First-principles data

Ba3CaLa2Nb2O12 [Pm]
functional: SevenNet-0+D3(BJ) (machine-learned potential)
remark: doubtful: the cell and its end members may not have kept one structure
energy of mixing from Ba2LaNbO6 and Ca2LaNbO6 in the C2/m structure: 21.29 meV/atom